Calculated properties

r2SCAN+D3(BJ) gives a nanosheet of HgTeSe2 [C2/m] (3 layers) a valence band maximum below the vacuum level of 5.16 eV.
r2SCAN+rVV10 gives a sheet of PbCdSn2S4 [Pm] (2 layers) a cleaving energy of 0.76 J/m².
hybrid DFT (HSE06) gives Mg5LaY2 [I4/mmm] a calculated VBM–CBM gap of 0.00 eV.
hybrid DFT (HSE06) predicts that the (001) surface of MgZnSi2O6 [C2/c] (9.9 Å film) has a ⟨dNN⟩ of 1.677 Å, a height difference between the highest and lowest nuclei in the film of 8.723 Å and a shortest nearest-neighbor distance of 1.547 Å.
rev-vdW-DF2 gives MoSeTe [P6_3mc] a calculated VBM–CBM gap of 0.65 eV.
PET-OMAD-S (machine-learned potential) predicts that a neutral gallium vacancy (V_Ga) (4-fold site) in Ca3Ga4Al2 [C2/m] (27-atom cell, from the pure elements) has a defect formation enthalpy ΔHf of 1.58 eV.
r2SCAN+D3(BJ)-ATM gives a tin substitutional on arsenic (Sn_As) (site 1 of 2) in Ga4As3Sb [Pmm2] (1 in 12) (remark: doubtful) a substitution energy E_sub of 1.43 eV.
DFT (r2SCAN) predicts that an yttrium substitutional on barium (Y_Ba) in BaMg2AuAg [I4mm] (1 in 5) has a D(E) averaged from about 0.4 eV below to about 0.4 eV above EF of 0.512 states/eV per atom.
DFT (r2SCAN) gives Hf substituting for V in VPt3 [Pm-3m] (1 in 8) a D(E) averaged from about 0.4 eV below to about 0.4 eV above EF of 0.811 states/eV per atom, a degree of spin polarisation around EF of 53.04 %, a total spin moment ms of the cell of 9.996 Bohr magnetons and a largest local magnetic moment (spin contribution) of 1.814 Bohr magnetons.
hybrid DFT (HSE06) predicts that the (100) surface of FePtNi2 [I-4m2] (7.3 Å film) has a D(E) averaged from about 0.2 eV below to about 0.2 eV above EF of 0.219 states/eV per atom, a degree of spin polarisation around EF of -23.21 % and a largest local magnetic moment (spin contribution) of 3.529 Bohr magnetons.
DFT-PBEsol predicts that K2LiHgF6 [Fm-3m] has a mean atomic volume of 14.5 Å³/atom.
PET-OMAD-S (machine-learned potential) predicts that Ir4BiAs3S4 [R3] has a formation energy from the elements of -0.51 eV/atom.
hybrid DFT (HSE06) gives the (110) face of In2GeSTe2 [I4mm] (5.9 Å film) (remark: doubtful: it includes the strain energy of another functional's geometry) a surface energy γ of 0.07 J/m².
BEEF-vdW gives a nanosheet of Sn5S2Se8 [C2/m] (2 layers) an E_vac − E_CBM of 5.42 eV.
HSE12s predicts that In2TeSe [P-3m1] has a calculated VBM–CBM gap of 0.95 eV.
optPBE-vdW gives a neutral Zr vacancy (14-fold site) in Zr6FeSi2 [P31m] (27-atom cell) a D(E) averaged from about 0.4 eV below to about 0.4 eV above EF of 1.015 states/eV per atom.